{"compound": "TaWS₄ (tantalum tungsten sulfide)", "space_group": "Cmm2", "method": "r2SCAN+rVV10", "exfoliation energy normalised by in-plane area [meV Å⁻²]": 22.6, "energy cost per atom of exfoliating a layer [meV/atom]": 69, "exfoliation energy from a more stable stacking [meV Å⁻²]": 24.4, "density of states D(E_F) of the free-standing layer [per eV per atom]": 0.34, "single-layer work function Φ [eV]": 6.02}
{"compound": "CoSnF₆ (cobalt tin fluoride)", "space_group": "R3̄", "system": "(011̄2) facet, terminated by half a plane of F, with 2 F and CoSn beneath, from the bulk band edges", "method": "r2SCAN+U", "IP [eV]": 8.66}
{"compound": "Cu(C₄H₄N₂)(SCN)", "space_group": "P2₁", "method": "HSE", "computed monolayer bandgap E_g [eV]": 1.89}
{"compound": "rock salt ClNa", "system": "migration of the Na vacancy, q = -1", "method": "r²SCAN", "activation energy for one nearest-neighbor hop (3.97 Å) [eV]": 0.67}
{"compound": "TaWB (tantalum tungsten boride)", "space_group": "Cmcm", "system": "(001) facet, terminated by half a plane of TaWB, with TaWB beneath", "method": "r²SCAN", "outward displacement of the outermost W atoms relative to the slab centre [Å]": -0.19, "outward displacement of the outermost B atoms relative to the slab centre [Å]": -0.19, "outward displacement of the outermost Ta atoms relative to the slab centre [Å]": -0.16}
{"compound": "Cs₂PtH₆ (cesium platinum hydride)", "space_group": "Fm3̄m", "system": "(111) facet, Cs-terminated, with 3 H beneath", "method": "r²SCAN", "mean of the two principal surface stresses (tension positive) [N/m]": 0.3}
{"compound": "Ca₄ZrN₄ (calcium zirconium nitride)", "space_group": "P1̄", "system": "(133) facet, Ca₄ZrN₄-terminated, with Ca₄ZrN₄ beneath", "method": "r²SCAN", "position of filled surface states above the valence band edge [eV]": 0.35, "surface LUMO depth below the bulk conduction band minimum [eV]": 1.12, "mean of the two principal surface stresses (tension positive) [N/m]": -0.3}
{"compound": "Ba5V5O14", "space_group": "P-3m1", "system": "(10-10) surface, ending in Ba2VO2 over O, from the bulk band edges", "method": "r²SCAN", "electron affinity [eV]": 1.90}
{"compound": "BaAuSn3", "space_group": "I4mm", "system": "neutral Ba vacancy, Ba-rich", "method": "r²SCAN", "formation energy [eV]": 2.98}
{"compound": "orthorhombic FeO₃Y", "space_group": "Pnma", "system": "(121) facet, O-terminated, with 2 O, O and O beneath, from the bulk band edges", "method": "HSE", "electron affinity [eV]": 3.48}
{"compound": "Y₈CoIn₃ intermetallic", "space_group": "P6₃mc", "system": "dilute Si solute", "method": "r²SCAN", "remark": "it replaces Co; with a chemical potential of -0.69 eV for the replaced atom", "solution enthalpy referenced to the pure solute element [eV]": -1.51}
{"compound": "cubic antiperovskite BiCa₃N", "system": "N-site O, under the most favorable growth conditions for the defect", "method": "r2SCAN with HSE06 band edges", "charge-state +1 formation energy (E_F at the VB maximum) [eV]": -1.05, "charge-state 0 formation energy (E_F at the VB maximum) [eV]": -0.01}
{"compound": "Ba4Ga2O7", "space_group": "P21/c", "system": "interstitial H", "method": "r2SCAN with HSE06 band edges", "charge-state transition level (1-/1+) referenced to the VBM [eV]": 3.35, "charge-state transition level (1-/1+) under the CBM [eV]": 1.70}
{"compound": "C₁₂H₁₆AgBF₄N₄O₂", "space_group": "P4̄", "system": "(001) facet, terminated by 2 H, with 2 H, 2 C, 2 H (out of H₂N₂), C₂O, 2 H, 2 C, 2 N (out of H₂N₂), 2 F and AgB beneath, from the bulk band edges", "method": "HSE", "electron affinity [eV]": -1.78}
{"compound": "Nb₃B₂ (niobium boride)", "space_group": "P4/mbm", "system": "dilute Nb-site Hf", "method": "r²SCAN", "remark": "with a chemical potential of -0.16 eV for the replaced atom", "solution enthalpy referenced to the pure solute element [eV]": 0.15}
{"compound": "AgAlTe₂ (silver aluminum telluride)", "space_group": "I4̄2d", "system": "Al-site Mn", "method": "r2SCAN+rVV10 with HSE06 band edges", "remark": "further charges may be stable", "no. of unpaired electrons for defect charge 0": 4, "no. of unpaired electrons for defect charge -1": 5}